DFT results

| formula | space group | system | method | remark | surface energy per unit area [J m⁻²] |
|---|---|---|---|---|---|
| Mg2Hf2Ti | I4/mmm | (110) surface, 6.4 Å film | GGA-PBEsol | - | 1.56 |
| YRhZn(10-10) surface | P-62m, #189 | 12.2 Å film | MACE-MPA-0 (machine-learned potential) | - | 1.22 |
| LaZnAsN(11-20) surface | R3m, #160 | 5.9 Å film | mBEEF | doubtful: it includes the strain energy of another functional's geometry | 0.74 |
| LaAu2Ag2(100) surface | I4/mmm, #139 | 10.0 Å film | N12 | - | 0.99 |
| NiNbO4 | I41md | (100) surface, 9.8 Å film | HISS | doubtful: it includes the strain energy of another functional's geometry | 0.75 |
| SrAc2S2H4(100) surface | I4/mmm, #139 | 4.2 Å film | r²SCAN | - | 0.73 |
| TiMnO4 | P2/c | (001) surface, 9.7 Å film | r²SCAN | not the ground state | 1.45 |
| Y3PtAu2In3(10-10) surface | P-62m, #189 | 19.9 Å film | MACE-MPA-0 (machine-learned potential) | - | 1.06 |
| CaNi2In2(010) surface | C2/m, #12 | 6.0 Å film | r²SCAN+rVV10 | - | 1.26 |
| Zr5NbC5(100) surface | C2/m, #12 | 9.8 Å film | SevenNet-0 (machine-learned potential) | - | 3.02 |
| ScAgSe2(10-10) surface | P-3m1, #164 | 13.4 Å film | r²SCAN | - | 0.59 |
| Zr3NbCu2(110) surface | P4/mmm, #123 | 9.3 Å film | PET-MAD-S 1.6 (machine-learned potential) | - | 1.78 |